Computed values

Q: What does LAK give for ordered TiIn$_{0.5}$Al$_{0.5}$ (space group No. 123)?
A: The formation energy is -0.31 eV per atom.

Task: estimate the GGA-PBEsol result for K$_2$Sn$_2$Se$_5$O (space group No. 1) (remark: doubtful: it relaxed to a cell whose proportions differ from the given one's by over 8%).
Answer: formation energy -0.73 eV per atom

Task: estimate the LDA result for KO8 (space group F222).
Answer: formation energy -0.63 eV per atom

Task: estimate the SOGGA result for PbGeSi (space group No. 12) (remark: doubtful: it includes the strain energy of another functional's geometry).
Answer: formation energy 0.27 eV per atom

Task: estimate the PET-OMAD-S (machine-learned potential) result for HfTa$_2$Nb$_2$ (space group No. 12).
Answer: formation energy 0.05 eV per atom

Task: estimate the HSE result for Sr$_2$CN$_2$ClBr (space group No. 8).
Answer: formation energy -1.61 eV per atom

Task: estimate the HSE result for Y2GeS (space group R-3m).
Answer: formation energy -1.66 eV per atom

Task: estimate the SevenNet-l3i5 (machine-learned potential) result for Ta$_2$PdAuAl$_2$ (space group No. 12).
Answer: formation energy -0.36 eV per atom

Task: estimate the r²SCAN+D4 result for Hg7S3SeTe3 (space group R3m) (remark: doubtful: it includes the strain energy of another functional's geometry).
Answer: formation energy -0.19 eV per atom

Q: What does r²SCAN give for BaCaLa$_2$Au (space group No. 123)?
A: The formation energy is -0.24 eV per atom.

Task: estimate the SevenNet-l3i5 (machine-learned potential) result for Mg3Sc2 (space group R-3m).
Answer: formation energy -0.02 eV per atom

Q: What does r²SCAN give for SrAgCuSi2 (space group I-4m2)?
A: The formation energy is -0.31 eV per atom.